DFT results

CaCu₂GeSe₄ in I-42m / DFT-PBEsol / volume per atom 23 Å³/atom
Mn₅Fe in P-6m2 / hybrid DFT (HSE06) / volume per atom 10 Å³/atom
Rb₂RuI₆ in Fm-3m / MACE-MPA-0 (machine-learned potential) / volume per atom 42 Å³/atom
PbGe₄ in Imm2 / PET-OMAD-S (machine-learned potential) / volume per atom 26 Å³/atom
InGaAl₃Sb₅ in Cm / hybrid DFT (HSE06) / volume per atom 30 Å³/atom
In3AlAs4 in P3m1 / DFT (r2SCAN) / volume per atom 27 Å³/atom
NbCl₃Br in C2/m / MACE-MPA-0+D3(BJ) (machine-learned potential) / volume per atom 27 Å³/atom
Ag2SiTe3 in Cc / r2SCAN+D3(BJ)-ATM / volume per atom 30 Å³/atom
Mg2Cd4Te3Se3 in P1 / DFT (r2SCAN) / volume per atom 31 Å³/atom
Cu₃Sb (tricopper antimonide) in R-3m / MACE-MPA-0 (machine-learned potential) / volume per atom 15 Å³/atom
Zr₃PdPt₃As₄ in Cm / DFT (r2SCAN) / volume per atom 21 Å³/atom
NbSn₂Se₂S₄ in C2/m / r2SCAN+D3(BJ) / volume per atom 23 Å³/atom
Sr₆LiMgIn₄ in C2/m / DFT (r2SCAN) / volume per atom 34 Å³/atom
Pd₃As₂ in Ibam / DFT (r2SCAN) / volume per atom 17 Å³/atom
Pt4Ag in R-3m / DFT (r2SCAN) / volume per atom 16 Å³/atom
Ti₂Nb₅Pd in I4/mmm / DFT (r2SCAN) / volume per atom 17 Å³/atom